Computed values

[PET-MAD-S 1.6 (machine-learned potential)] In2Al3AsP4 [R3m] (remark: without LO-TO splitting): top zone-centre optical mode = 455 cm^-1